When BiCsS2 in R3m (on the lattice of CsBiSe2) is calculated with DFT (PBEsol), the G_H is 14.95 GPa, the polycrystalline Young's modulus (Hill) is 36.74 GPa, the single-crystal elastic constant C11 is 48.97 GPa, the single-crystal elastic constant C12 is 11.03 GPa and the single-crystal elastic constant C13 is 8.38 GPa.
We ran DFT (PBEsol) on Mg2Zn3S2Se3 in Imm2 and found that its G_H is 22.79 GPa, its polycrystalline Young's modulus (Hill) is 60.88 GPa, its polycrystalline Poisson's ratio ν (Hill average) is 0.336, its polycrystalline P-wave velocity is 4.774 km s⁻¹ and its aggregate shear-wave velocity V_S is 2.374 km s⁻¹.
When Pd2Bi in Cmc21 is calculated with MACE-MPA-0 (machine-learned potential), the G_H is 17.95 GPa, the polycrystalline Young's modulus (Hill) is 50.73 GPa, the polycrystalline Poisson's ratio ν (Hill average) is 0.413, the polycrystalline P-wave velocity is 3.177 km s⁻¹, the aggregate shear-wave velocity V_S is 1.222 km s⁻¹ and the θ_D from elastic constants is 153.5 K.
We ran PET-OMat-S (machine-learned potential) on W5VTa4 in P4/mmm and found that its G_H is 62.99 GPa, its polycrystalline Young's modulus (Hill) is 173.6 GPa, its single-crystal elastic constant C11 is 339.7 GPa, its single-crystal elastic constant C12 is 187.4 GPa, its single-crystal elastic constant C13 is 186.1 GPa and its single-crystal elastic constant C33 is 339.9 GPa.
When BiGd4SbN4 in P4/mmm (on the lattice of Gd4BiSbO4) is calculated with MACE-MPA-0 (machine-learned potential), the G_H is 12.68 GPa, the polycrystalline Young's modulus (Hill) is 35.33 GPa, the single-crystal elastic constant C11 is 66.41 GPa, the single-crystal elastic constant C12 is 45.12 GPa, the single-crystal elastic constant C13 is 52.16 GPa and the single-crystal elastic constant C33 is 69.67 GPa.
We ran SevenNet-l3i5 (machine-learned potential) on SnCdPb2Se4 in R-3m and found that its G_H is 19.68 GPa, its polycrystalline Young's modulus (Hill) is 52.40 GPa, its single-crystal elastic constant C11 is 74.44 GPa, its single-crystal elastic constant C12 is 38.81 GPa, its single-crystal elastic constant C13 is 41.73 GPa and its single-crystal elastic constant C33 is 71.91 GPa.
We ran SevenNet-0 (machine-learned potential) on AlIrSrO6 in P-31c and found that its G_H is 29.90 GPa, its polycrystalline Young's modulus (Hill) is 79.88 GPa, its single-crystal elastic constant C11 is 155.6 GPa, its single-crystal elastic constant C12 is 86.31 GPa, its single-crystal elastic constant C13 is 56.77 GPa and its single-crystal elastic constant C33 is 80.91 GPa.
We ran PET-OMat-S (machine-learned potential) on Zr2Ti2Mo3N7 in R3m and found that its G_H is 104.2 GPa, its polycrystalline Young's modulus (Hill) is 276.9 GPa, its single-crystal elastic constant C11 is 381.2 GPa, its single-crystal elastic constant C12 is 189.2 GPa, its single-crystal elastic constant C13 is 225.8 GPa and its single-crystal elastic constant C33 is 375.1 GPa.
When TiGaInScO6 in R3 is calculated with PET-OMat-S (machine-learned potential), the G_H is 66.93 GPa, the polycrystalline Young's modulus (Hill) is 176.3 GPa, the single-crystal elastic constant C11 is 283.6 GPa, the single-crystal elastic constant C12 is 153.6 GPa, the single-crystal elastic constant C13 is 98.74 GPa and the single-crystal elastic constant C33 is 209.7 GPa.
We ran Stillinger-Weber (force field) on Zn2HgCdS4 in I-42m and found that its G_H is 27.51 GPa, its polycrystalline Young's modulus (Hill) is 73.62 GPa, its single-crystal elastic constant C11 is 110.0 GPa, its single-crystal elastic constant C12 is 67.86 GPa, its single-crystal elastic constant C13 is 56.44 GPa and its single-crystal elastic constant C33 is 101.9 GPa.
We ran MACE-MPA-0 (machine-learned potential) on Zr4VCrN6 in C2/m and found that its G_H is 119.4 GPa, its polycrystalline Young's modulus (Hill) is 306.2 GPa, its polycrystalline Poisson's ratio ν (Hill average) is 0.283, its polycrystalline P-wave velocity is 7.636 km s⁻¹, its aggregate shear-wave velocity V_S is 4.203 km s⁻¹ and its θ_D from elastic constants is 621.5 K.
When Pt4RhSc5 in P4/mmm is calculated with PET-OMAD-S (machine-learned potential), the G_H is 40.19 GPa, the polycrystalline Young's modulus (Hill) is 109.9 GPa, the single-crystal elastic constant C11 is 167.5 GPa, the single-crystal elastic constant C12 is 122.4 GPa, the single-crystal elastic constant C13 is 123.0 GPa and the single-crystal elastic constant C33 is 169.2 GPa.
When HgPt2Sc in P4/mmm is calculated with PET-MAD-S 1.6 (machine-learned potential), the G_H is 47.56 GPa, the polycrystalline Young's modulus (Hill) is 129.0 GPa, the single-crystal elastic constant C11 is 196.0 GPa, the single-crystal elastic constant C12 is 126.9 GPa, the single-crystal elastic constant C13 is 118.1 GPa and the single-crystal elastic constant C33 is 234.3 GPa.
When ZnCa3O in Pm-3m is calculated with PET-OMat-S (machine-learned potential), the G_H is 22.78 GPa, the polycrystalline Young's modulus (Hill) is 58.54 GPa, the single-crystal elastic constant C11 is 61.40 GPa, the single-crystal elastic constant C12 is 37.46 GPa, the single-crystal elastic constant C44 is 34.98 GPa and the polycrystalline Poisson's ratio ν (Hill average) is 0.285.
We ran PET-MAD-S 1.6 (machine-learned potential) on NbZn2Sn in P4/mmm and found that its G_H is 47.10 GPa, its polycrystalline Young's modulus (Hill) is 122.9 GPa, its single-crystal elastic constant C11 is 156.1 GPa, its single-crystal elastic constant C12 is 89.16 GPa, its single-crystal elastic constant C13 is 80.06 GPa and its single-crystal elastic constant C33 is 138.0 GPa.
We ran PET-OMat-S (machine-learned potential) on GaBiTe in Pnma (remark: doubtful: it relaxed to a cell whose proportions differ from the given one's by over 8%) and found that its G_H is 12.48 GPa, its polycrystalline Young's modulus (Hill) is 30.55 GPa, its polycrystalline Poisson's ratio ν (Hill average) is 0.224, its polycrystalline P-wave velocity is 2.282 km s⁻¹, its aggregate shear-wave velocity V_S is 1.361 km s⁻¹ and its θ_D from elastic constants is 139.3 K.